Simulation summary

| Formula | Space group | Theory | Remark | Cell volume per atom [Å³ per atom] |
|---|---|---|---|---|
| Co3Pt4Cu5 | P3m1, no. 156 | SevenNet-0 (machine-learned potential) | - | 13.2 |
| Co2Ag2Ir3 | Cm, no. 8 | SevenNet-0 (machine-learned potential) | doubtful: it relaxed to a cell whose proportions differ from the given one's by over 8% | 14.7 |